First-principles data

formula  space group  system  measured  theory  remark  result
monoclinic In7P4As2Sb  Cm  In_P^0 defect (site 4 of 4), 42-atom cell  -  LDA  -  largest on-site spin moment 0.000 Bohr magnetons
monoclinic InGa4AlSb6  P2  V_Ga^0 defect (site 1 of 2), 24-atom cell, from the pure elements  -  GAM  doubtful: it includes the strain energy of another functional's geometry  energy of formation 1.5 eV
trigonal Pt2AuTe3  P-3m1  (0001) facet, 5.1 Å film  -  r2SCAN  -  density of states within about 0.2 eV of the Fermi energy 0.260 states/eV per atom
orthorhombic scandium tantalate (ScTaO4)  Pmn21  (1 0 0) facet, 7.8 Å film  -  r2SCAN+rVV10  -  E_vac − E_VBM 7.7 eV
CsHO  Pnma  (100) surface, 6.6 Å film  -  r2SCAN+rVV10  -  E_vac − E_VBM 3.8 eV
hexagonal TiBiSe2  P-6m2  -  -  SevenNet-l3i5 (machine-learned potential)  -  VRH shear modulus G 20.26 GPa; Young's modulus E in the Hill approximation 54.58 GPa; C11 92.46 GPa; C12 50.78 GPa; C13 7.02 GPa; C33 237.9 GPa
Ba5Sr2Ca5  C2/m  neutral Ca-on-Ba antisite (next to 2 Ba, 8 Ca and 4 Sr), 36-atom cell, from the pure elements  -  HSE06  doubtful: it includes the strain energy of another functional's geometry  energy of formation 0.1 eV
HfNi6Si4  P-6m2  neutral Ni-on-Si antisite (9-fold site), 33-atom cell  -  PBEsol  doubtful: the average over energy may be far from the value at the Fermi level itself, and can even change the other way  density of states within about 0.4 eV of the Fermi energy 0.640 states/eV per atom
Mg3Al2Si3O12 garnet  -  Al_Si^0 defect, 80-atom cell  undoped Mg3Al2Si3O12 (pyrope, Ia-3d): band gap = 8.7 eV (300 K, normal-incidence specular reflectance)  LAK  -  calculated largest spacing between adjacent energy levels near the Fermi level 6.260 eV; calculated E_LUMO − E_HOMO 0.000 eV
tetragonal Ru2IrSi3  P4/mmm  (1 1 0) facet, 6.3 Å film  -  HSEsol  -  calculated E_gap 0.0 eV
cubic Zr4AsN3  Pm-3m  -  -  r2SCAN  -  density of states within about 0.4 eV of the Fermi energy 0.395 states/eV per atom; largest normal-mode wavenumber at the simulation cell's Brillouin-zone center 432.0 1/cm
hexagonal CoNiGe  P-62m  (10-10) facet, 22.8 Å film  -  r2SCAN  -  density of states within about 0.2 eV of the Fermi energy 0.663 states/eV per atom; degree of spin polarisation around EF -42.63 %; largest on-site spin moment 1.697 Bohr magnetons
tetragonal Cu2In3Ga  P-4m2  In_Ga^0 defect, 24-atom cell  -  PBEsol  -  density of states within about 0.4 eV of the Fermi energy 0.311 states/eV per atom
CaNb2Ru3  P4/mmm  -  -  SevenNet-l3i5 (machine-learned potential)  -  VRH shear modulus G 42.45 GPa; Young's modulus E in the Hill approximation 113.9 GPa; C11 206.9 GPa; C12 97.14 GPa; C13 87.69 GPa; C33 142.3 GPa
hexagonal Hf5Ge3  P63/mcm  -  a = 7.9 Å (hexagonal)  r2SCAN  -  a-axis lattice constant 7.958 Å; unit-cell edge length c 5.531 Å
tetragonal Ir2Ni3Cu3Al8  P4mm  Li_Cu defect (next to 8 Al, 1 Cu and 5 Ir), 1 in 6  -  r2SCAN+SOC  -  density of states within about 0.4 eV of the Fermi energy 0.324 states/eV per atom
L12 Fe3Ga  Pm-3m  Cu_Ga defect, 1 in 8  -  r2SCAN  -  substitution energy 1.1 eV
Cs3SbTe3  R3m  -  -  HSE06  -  harmonic mean of the directional hole effective masses 1.220 m_0
CaWO4  I41/a  Mn substituting for W, 25% Mn  -  HSE06  -  calculated largest spacing between adjacent energy levels near the Fermi level 2.257 eV; calculated E_LUMO − E_HOMO 2.257 eV; M_tot per cell 1 Bohr magnetons; largest on-site spin moment 0.877 Bohr magnetons
tetragonal CsNa2TaS4  I-42m  (1 0 0) facet, 10.8 Å film  -  PET-MAD-S 1.6+D3(BJ) (machine-learned potential)  -  surface energy σ 0.4 J m-2
LaBi3Fe4O12  Pm  neutral Bi vacancy (site 3 of 3), 40-atom cell  -  r2SCAN  -  M_tot per cell 37 Bohr magnetons; largest on-site spin moment 3.830 Bohr magnetons
Ge6SnSe8  -  sheet  -  BEEF-vdW  -  E_vac − E_VBM 5.6 eV
Y3Pd2Si3  P21/m  -  -  LDA  -  density of states within about 0.4 eV of the Fermi energy 0.482 states/eV per atom
Mg2Cd2SeTe3  R3m  V substituting for Cd (next to 4 Te), 1 in 8  -  WC  doubtful: it includes the strain energy of another functional's geometry  substitution energy 1.5 eV